Calculated properties

Q: What does PBEsol on r2SCAN geometries give for Si on Hf's site (3.6 Å into the monoclinic HfO2(010) from the electrode's outer plane; nearest its centre are Si at 0.0 Å, O at 1.6 Å and O at 1.6 Å) in a stack of TiN(001)/m-HfO2(010)/TiN(001) (+3.7 O/nm²) (remark: atoms' shifts narrowly missed their lab check; one small model of the interface; includes a wider rearrangement of the stack)?
A: The initial-state Hf 4f BE with the defect minus that without it, for one atom 3.1 Å from the defect center is 0.09 eV, the initial-state O 1s BE with the defect minus that without it, for one atom 3.3 Å from the defect center is 0.03 eV, the initial-state Hf 4f BE with the defect minus that without it, for one atom 3.4 Å from the defect center is 0.21 eV, the initial-state O 1s BE with the defect minus that without it, for one atom 3.4 Å from the defect center is 0.06 eV, the initial-state Ti 2p BE with the defect minus that without it, for one atom 3.5 Å from the defect center is 0.39 eV and the defect-induced Hf 4f XPS binding energy shift in the initial-state approximation for the one atom of the lower-valued of 2 types located 3.5 Å from the center of the defect is -0.05 eV.

Q: What does PBEsol on r2SCAN geometries give for interstitial O (1.5 Å outside the electrode's outer plane; nearest its centre are O at 0.0 Å, Hf at 2.0 Å and Mo at 2.0 Å) in a stack of (010)-oriented monoclinic HfO2 between (110)-oriented molybdenum electrodes with an additional 5.6 oxygen atoms per square nanometre (remark: atoms' shifts narrowly missed their lab check; one small model of the interface)?
A: The initial-state Hf 4f BE with the defect minus that without it, for one atom 2.0 Å from the defect center is -0.30 eV, the initial-state Mo 3d BE with the defect minus that without it, for one atom 2.0 Å from the defect center is 0.24 eV, the initial-state Mo 3d BE with the defect minus that without it, for one atom 2.1 Å from the defect center is 0.34 eV, the defect-induced O 1s XPS binding energy shift in the initial-state approximation for the one atom of the lower-valued of 2 types located 2.5 Å from the center of the defect is -0.21 eV, the defect-induced O 1s core-level binding energy shift (initial-state approximation, single atom at 2.5 Å from the defect centre, higher-valued of 2 groups there) is -0.14 eV and the initial-state O 1s BE with the defect minus that without it, for one atom 2.6 Å from the defect center is -0.19 eV.